- BaSnO₃ (Pm3̄m), cubic perovskite structure: RPBE length of lattice vector a 4.216 Å; vs observed: a = 4.116 Å (cubic perovskite)
- GaN in the flat-layer P6_3/mmc-type hexagonal structure (planarity imposed), 8.33% of cation sites occupied by In, pinned to the wurtzite polymorph's (0001) surface mesh, biaxial in-plane strain of -3%, cation disorder from a single Ga₄₄In₄N₄₈ SQS: DFT (r2SCAN) (remark: not checked against measurements) unit-cell dimension a 3.118 Å, c lattice parameter 6.019 Å
- layered hexagonal (held flat) ZnO with Li on 16.7% of the cation sites and Ga on 16.7% of the cation sites, stress-free, one quasi-random Zn32Li8Ga8O48 cell: DFT (r2SCAN) (remark: not checked against measurements) unit-cell dimension a 3.412 Å, c lattice parameter 4.368 Å
- rutile-type TiO₂ with 1 substitutional Y on the Ti sublattice and 1 interstitial Li per 16-formula-unit cell, energetically most favorable arrangement found, stress-free (P1), referred to the ideal rutile cell with a ≤ b: DFT (LDA) (remark: not checked against measurements; the rutile cell can't hold a distortion that may lower it) length of lattice vector a 4.571 Å, unit-cell dimension b 4.617 Å, unit cell parameter c 2.952 Å, formula-unit volume 31.15 Å3, maximum deviation from 90° of the angles between lattice vectors 0.5 degrees
- zb-AlN:B,La with B on 8.33% and La on 8.33% of cation sites, zero external stress, random alloy modelled by one Al₄₀B₄La₄N₄₈ SQS: DFT (r2SCAN) (remark: not checked against measurements) unit-cell dimension a 4.428 Å
- sphalerite-type ZnO with 8.33% Na occupancy of the cation sites and a compensating vacancy fraction of 4.17% on the O sites, zero external stress, random alloy modelled by one Zn₄₄Na₄O₄₆ SQS: r2SCAN+rVV10 (remark: not checked against measurements) unit-cell dimension a 4.568 Å
- layered hexagonal GaN co-doped with 4.17 cat% Be and 4.17 cat% Zr, held flat, zero external stress, random alloy modelled by one Ga₄₄Be₂Zr₂N₄₈ SQS: DFT (PBEsol) (remark: not checked against measurements) unit-cell dimension a 3.304 Å, c lattice parameter 4.743 Å
- Na-doped polar orthorhombic HfO₂ (Pca2₁) with Na on 6.25% of cation sites and charge-compensating vacancies on 4.69% of O sites, zero external stress, random alloy modelled by one Hf₃₀Na₂O₆₁ SQS: hybrid DFT (HSE06) (remark: not checked against measurements; the polar phase is strongly distorted) unit-cell dimension a 5.219 Å, cell length b 5.051 Å, c lattice parameter 5.099 Å